Simulation summary

With r²SCAN+rVV10, we obtain for a HoRh(100) (Pm-3m)/CaO(100) (Fm-3m) stack, coincidence cell 2 a shortest distance across of 2.25 Å and an interface dipole of 2.42 eV. Calculations on P21/c La2SiO5(100) on P2/c GdTaO4(010) with r²SCAN+rVV10 with HSE06 band edges (remark: 4f levels left out) yield a valence offset (film less substrate) of 0.349 eV and a conduction offset (film less substrate) of 0.989 eV. Calculations on an Au$_{3}$Hf/a-ZrO$_{2}$ gate stack with r²SCAN with HSE06 band edges (remark: a learned potential made the glass; doubtful) yield a hole barrier of 3.83 eV. With r²SCAN+rVV10, we obtain for monolayer PtS2 on TaS2 a unrelaxed work of separation of 0.280 J/m², a spacing of 3.24 Å, a work function of the contact of 6.13 eV and a change of vacuum level on adding the sheet of -0.176 eV. With r²SCAN+rVV10 with HSE06 band edges, we obtain for the ZrSSe/Mo$_{x}$W$_{1-x}$Se$_{2}$ (x = 0.5) vdW heterojunction an electron barrier from the lower sheet into the upper of -1.21 eV. Calculations on a BeHf/a-Al$_{2}$O$_{3}$ gate stack with r²SCAN (remark: a learned potential made the glass; this method failed a lab check: effective work function on HfO₂) yield an effective work function of 3.58 eV. With r²SCAN+rVV10, we obtain for a KMgF$_{3}$(110) (Pm-3m)/BaSrTi$_{2}$O$_{6}$(100) (I4mm) [perovskite (110)] stack, coincidence cell 2 a work of separation of 2.20 J/m², a shortest distance across of 2.02 Å and an interface dipole of 0.194 eV. With r²SCAN+rVV10, we obtain for a RuO$_{2}$(110) (P4$_{2}$/mnm)/TiO$_{2}$(110) (P4$_{2}$/mnm) stack a shortest distance across of 1.96 Å and an interface dipole of -0.788 eV. With r²SCAN with hybrid band edges, we obtain for amorphous SiTiO4 on 4H-SiC (remark: a learned potential made the glass; this method failed a lab check: barrier for electrons) an electron barrier of 0.787 eV. With a dielectric-dependent hybrid+SOC, we obtain for SrZr0.25Ti0.75O3/La0.5Y0.5ScO3 on SrZr0.25Ti0.75O3(001) a hole barrier from the first layer into the second of 0.0635 eV, a calculated first layer's gap of 3.67 eV and a calculated second layer's gap of 6.35 eV. With HSE06+SOC, we obtain for the junction between GaN and In$_{x}$Al$_{1-x}$N (x = 0.0625), strained to In$_{0.0625}$Ga$_{0.9375}$N (0001) an electron barrier from the first layer into the second of 0.990 eV, a calculated first layer's gap of 3.15 eV and a calculated second layer's gap of 4.59 eV. Calculations on the junction between β-(Al$_{x}$Ga$_{1-x}$)$_{2}$O$_{3}$ (x = 0.25) and β-(Al$_{x}$Ga$_{1-x}$)$_{2}$O$_{3}$ (x = 0.75), strained to β-Al$_{0.5}$Ga$_{1.5}$O$_{3}$ (001) with a dielectric-dependent hybrid+SOC yield an electron barrier from the first layer into the second of 0.936 eV, a calculated first layer's gap of 5.55 eV and a calculated second layer's gap of 6.75 eV.